DFT results

molybdenum arsenide (MoAs2) (space group C2/m, monoclinic), (100) surface, t_film = 7.9 Å
functional: PBEsol
density of states within about 0.2 eV of the Fermi level: 0.651 states/eV per atom

Ru2IrAg intermetallic (space group Pmmm, orthorhombic), (110) surface, t_film = 6.7 Å
functional: PBE
density of states within about 0.2 eV of the Fermi level: 1.453 states/eV per atom